Simulation summary

BaCa6O7 (space group #71) by HSE06 → net magnetization 0.00 μB/atom
Th2BeAl2Ge (space group #44) by r2SCAN → net magnetization 0.00 μB/atom
LiPbF3 (space group #160) by r2SCAN → net magnetization 0.00 μB/atom
Li6CaCd2O6 (space group #148) by r2SCAN → net magnetization 0.00 μB/atom
Ba2AuBi2 (space group Imm2) by PBE → net magnetization 0.00 μB/atom
ZrMoSi (space group #189) by r2SCAN → net magnetization 0.21 μB/atom
Ni2SbTe2 (space group P-3m1) by r²SCAN+rVV10 → net magnetization 0.00 μB/atom
Ac2MgSnO6 (space group #148) by r2SCAN → net magnetization 0.00 μB/atom
Ca2PBr (space group R-3m) by r2SCAN → net magnetization 0.00 μB/atom
Mn3PtH (space group #115) by r2SCAN → net magnetization 0.00 μB/atom
La4CH2Br2 (space group #166) by r2SCAN → net magnetization 0.00 μB/atom
TiMo2 (space group #139) by r2SCAN → net magnetization 0.00 μB/atom
Cs2KVF6 (space group Fm-3m) by r²SCAN+rVV10 (remark: the magnetic order is undecided) → net magnetization 0.20 μB/atom
CsHgScS3 (space group Cmcm) by r²SCAN+rVV10 → net magnetization 0.00 μB/atom
YB3C3 (space group #67) by r2SCAN → net magnetization 0.00 μB/atom
NaN3 (space group R-3m) by r²SCAN+rVV10 → net magnetization 0.00 μB/atom